Task: estimate the r²SCAN on r²SCAN+rVV10 geometries result for the adsorbed product of the step WCl4* → WCl3* + Cl* (earlier: WCl5 dissociates at its bond to Cl) on pristine copper (111) substrate (adsorbed at an areal density of 1.14/nm²) (remark: the product may have lower forms).
Answer: work function with the adsorbate present 5.02 eV